DFT results

With DFT (r2SCAN), we obtain for SrMg6Au4 (P-6m2) an ε2^inter(3 eV) of 5.5 and an ε2^inter(5 eV) of 3.7. With DFT (r2SCAN), we obtain for low-temperature phase MnBi (P6_3/mmc, No. 194) an ε2^inter(3 eV) of 10 and an ε2^inter(5 eV) of 8.1. With DFT (r2SCAN), we obtain for La4CoBi (C2/m, No. 12) an ε2^inter(0.5 eV) of 60, an ε2^inter(0.75 eV) of 50, an ε2^inter(1 eV) of 41, an ε2^inter(1.25 eV) of 29, an ε2^inter(1.5 eV) of 23 and an ε2^inter(2 eV) of 17. With DFT (r2SCAN), we obtain for Cr2RhB2 (Immm) an ε2^inter(3 eV) of 21 and an ε2^inter(5 eV) of 9.5.